Simulation summary

r2SCAN+rVV10 predicts that Zn_Sb in antimonselite (Sb2Se3) (4c Wyckoff site, 6 Se neighbors, mean distance 2.95 Å) has a nearest-neighbor Zn-Se distance (charge state +1) of 2.40 Å, an off-centre displacement of the Zn atom at charge +1 of 0.81 Å, a nearest-neighbor Zn-Se distance (charge state -1) of 2.46 Å and an off-centre displacement of the Zn atom at charge -1 of 0.86 Å.

r2SCAN+rVV10 predicts that Zn_Ge in cristobalite-like GeSe2 [I-42d] has a nearest-neighbor Zn-Se distance (charge state 0) of 2.30 Å, an off-centre displacement of the Zn atom at charge 0 of 1.10 Å, a nearest-neighbor Zn-Se distance (charge state -2) of 2.43 Å and an off-centre displacement of the Zn atom at charge -2 of 0.01 Å.